According to PBE, the point defect Va$_\text{Ge}^{0}$ (4-fold site) in Ge$_{5}$SiN$_{8}$ (F-43m, No. 216) (28-atom supercell, referenced to the pure elements) has a defect formation enthalpy ΔH$_{f}$ of 7.81 eV.
At the PBE level, a (010)-oriented orthorhombic distrontium silicide surface (d$_{slab}$ = 10.3 Å) shows an average distance from each atom to its closest neighbor of 3.115 Å, a separation of the film's two opposite outermost atomic planes of 8.501 Å and a shortest interatomic contact of 3.058 Å.
According to RPBE, TiZrTe$_{4}$ (P2/m, No. 10) (remark: doubtful: the k-mesh, or the interpolation on it, may be too coarse) has an electronic density of states near the Fermi level (within about 0.2 eV) of 0.360 states/eV per atom.
At the r²SCAN level, a two-dimensional (2D) nanosheet of BiSbSe$_{3}$ (R3m, No. 160) (2-layer slab) (remark: doubtful) shows an electron affinity (EA) of 4.88 eV.
At the PBE level, ZrGeSi$_{4}$N$_{8}$ (Pm, No. 6) shows a static k value of 10.5.
At the r²SCAN level, a (111) slab of scandium (Sc) (approximately 8 Å thick) shows a work function Φ of 3.74 eV.
At the PBE level, the point defect Va$_\text{Si}^{0}$ (next to 4 Si) in SnSi$_{3}$ (P-4m2, No. 115) (calculated in a cell of 32 atoms) shows an average outward relaxation of the first-neighbor shell around the defect of -0.361 Å and a largest atomic shift in the host crystal of 0.425 Å.
According to r²SCAN, the point defect Al$_\text{Sn}$ in vacancy-ordered double perovskite rubidium hexachlorostannate (1 in every 4 substituted) has a net spin magnetic moment per cell of 1 Bohr magnetons and a largest on-site spin moment of 0.108 Bohr magnetons.
At the r²SCAN level, the point defect Va$_\text{Fe}^{0}$ in C16 Zr$_{2}$Fe (calculated in a cell of 24 atoms) shows an electronic density of states near the Fermi level (within about 0.4 eV) of 1.037 states/eV per atom.
According to HSEsol, HfGeZrTiO$_{8}$ (I-4, No. 82) has a calculated E$_{gap}$ of 4.85 eV.
At the PBEsol level, a neutral F interstitial in ScLaBiFeO6 (R3) (30-atom cell) (remark: not the ground state) shows a largest atomic shift in the host crystal of 1.187 Å.
According to HSE06@PBE, a two-dimensional structure of NbSeSBr2 (C2/m) (1 ML) has an electron affinity (EA) of 3.83 eV.